Calculated properties

formula; symmetry; system; functional; remark; atomic p spin population ρp (PAW sphere) [electrons]
monoclinic HfO2; P21/c; In on Hf's site, charge 0, spin 1/2, about C1 symmetry, nucleus: O with 3 Hf at 2.09 to 2.15 Å and 1 O at 2.33 Å, 2.33 Å from the atom with the most spin; HSE; a lower, rearranged state exists; 0.256
corundum (aluminum oxide); -; interstitial hydrogen atom adjacent to a magnesium substitutional on aluminum, charge +2, spin 1, about C1 symmetry, nucleus: O with 4 Al at 1.88 to 2.03 Å, 4.47 Å from the atom with the most spin; HSE; -; 0.138
baddeleyite (zirconium dioxide); -; iron substitutional on zirconium, charge +2, spin 3, about C1 symmetry, nucleus: O with 1 Fe at 1.80 Å and 2 Zr at 2.18 to 2.21 Å, 1.8 Å from the atom with the most spin; HSE; -; 0.101
β-Ga2O3; C2/m; interstitial Ga, charge +2, spin 1/2, about Cs symmetry, nucleus: O with 3 Ga at 1.85 to 1.98 Å, 2.94 Å from the atom with the most spin, mean of 2 alike; HSE; this charge is never the stable one; 0.062
beta-silicon nitride; -; missing nitrogen atom adjacent to an oxygen substitutional on nitrogen, charge -1, spin 1/2, on the N site with 3 Si at a mean 1.73 Å and the N site with 3 Si at a mean 1.74 Å, about Cs symmetry, nucleus: N with 3 Si at 1.68 to 1.73 Å, 3.23 Å from the atom with the most spin, mean of 2 alike; HSE; -; 0.002
alpha-quartz SiO2; P3221; Au on Si's site, charge -2, spin 1/2, about C1 symmetry, nucleus: O with 1 Si at 1.57 Å and 1 Au at 1.97 Å, 1.97 Å from the atom with the most spin, the lower in isotropic coupling's size of 2 such; HSE; -; 0.041
hexagonal gallium nitride; -; nitrogen self-interstitial adjacent to a boron substitutional on gallium, charge +2, spin 1/2, about Cs symmetry, nucleus: N with 1 N at 1.39 Å and 2 Ga at 2.00 to 2.01 Å, 1.39 Å from the atom with the most spin, mean of 2 alike; HSE; -; 0.070
wurtzite zinc oxide; -; interstitial hydrogen atom adjacent to a missing zinc atom, charge +1, spin 1, about Cs symmetry, nucleus: O with 4 Zn at 1.95 to 1.98 Å, 3.04 Å from the atom with the most spin, mean of 2 alike; HSE; -; 0.030
IGZO (InGaZnO4); P2/m; nitrogen substitutional on oxygen, Ga and Zn ordered in rows, charge +1, spin 1, on the O site with 2 Ga and 2 Zn at a mean 1.99 Å, about Cs symmetry, nucleus: O with 1 Zn at 1.97 Å and 3 In at 2.17 to 2.18 Å, 2.84 Å from the atom with the most spin, mean of 2 alike; HSE; this charge is never the stable one; 0.070
Si2N2O; Cmc21; P on Si's site, charge -2, spin 1/2, about C1 symmetry, nucleus: O with 1 Si at 1.62 Å and 1 P at 1.63 Å, 1.63 Å from the atom with the most spin; HSE; this charge is never the stable one; 0.037
rutile titanium dioxide; -; magnesium substitutional on titanium, charge -1, spin 1/2, about Cs symmetry, nucleus: O with 3 Ti at 1.93 to 1.99 Å, 2.72 Å from the atom with the most spin, mean of 2 alike; HSE; this charge is never the stable one; 0.027
wurtzite aluminum nitride; P63mc; interstitial hydrogen atom adjacent to a missing nitrogen atom, charge -1, spin 1/2, about C1 symmetry, nucleus: N with 4 Al at 1.87 to 1.92 Å, 4.8 Å from the atom with the most spin; HSE; -; 0.024